{"compound": "ScSe2S", "space_group": "P2_1/m, No. 11", "method": "r2SCAN+rVV10", "atomic volume [Å³/atom]": 22.2}
{"compound": "BiInSe3", "space_group": "R3m, No. 160", "method": "optB86b-vdW", "atomic volume [Å³/atom]": 27.2}
{"compound": "InTe3", "space_group": "Cmcm, No. 63", "method": "rev-vdW-DF2", "atomic volume [Å³/atom]": 30.9}
{"compound": "η6-Cu5Sn4", "space_group": "C2", "method": "r2SCAN+rVV10", "atomic volume [Å³/atom]": 17.2}
{"compound": "Tb18DyOs35Si36", "space_group": "C2, No. 5", "method": "r2SCAN", "atomic volume [Å³/atom]": 16.9}
{"compound": "BaZn3", "space_group": "Pmmn, No. 59", "method": "r2SCAN+rVV10", "atomic volume [Å³/atom]": 23.9}
{"compound": "K2Hg2NiBr8", "space_group": "C2/m", "method": "r2SCAN+rVV10", "atomic volume [Å³/atom]": 29.4}
{"compound": "Ca3Cr2O7", "space_group": "Cmc2_1, No. 36", "method": "r2SCAN", "atomic volume [Å³/atom]": 11.2}
{"compound": "Rb2SbBr5", "space_group": "I4mm, No. 107", "method": "r2SCAN+rVV10", "atomic volume [Å³/atom]": 36.5}
{"compound": "ZrCuGe2", "space_group": "P4/nmm, No. 129", "method": "r2SCAN", "atomic volume [Å³/atom]": 16.5}
{"compound": "YUTe6", "space_group": "Amm2, No. 38", "method": "r2SCAN+rVV10", "atomic volume [Å³/atom]": 30.4}
{"compound": "HgHf4N3", "space_group": "P6_3/mmc, No. 194", "method": "r2SCAN", "atomic volume [Å³/atom]": 14.0}